Computed values

According to r2SCAN ΔSCF on r2SCAN+rVV10 geometries, a C atom (bonded to O and Co; one of 2 alike) of intact adsorbed Co(CO)3(NO) on p(2×2) asymmetric-dimer reconstruction of clean Si(100) (adsorbed at a surface density of 0.85 × 10¹⁴ per cm²) (remark: not checked against measurements) has an initial-state part of the C 1s shift (relative to C bonded to O and Co in gaseous Co(CO)3(NO)) of 0.10 eV.

At the r2SCAN ΔSCF level, C on Al's site next to interstitial O in alpha-Al2O3 (space group R-3c) (charge +1, atom: C with 4 O at 1.38 to 1.42 Å, part of the defect) (remark: such values missed their lab check) shows an initial-state C 1s binding-energy shift with respect to the C_Al defect with charge +1 of 0.04 eV.